formula & symmetry & functional & largest lasting moment of a d shell in the paramagnet [μB] & largest instantaneous moment of a d shell [μB] \\
\hline
CaMnCr4Se8 & F-43m & PBEsol+DMFT & 4.796 & 4.818 \\
tetragonal Mn4CoPd & P4/mmm & PBEsol+DMFT & 3.089 & 3.371 \\